1. amorphous InGaZnO4 of low density (4.75 g/cm³), O atom (bonded to 2 In and 1 Zn at 1.99 to 2.09 Å), defect-free, quenched sample 7: HSE06 on r2SCAN geometries (remark: such values missed their lab check; a learned potential made the glass) quadrupole coupling C_Q of ¹⁷O 4.98 MHz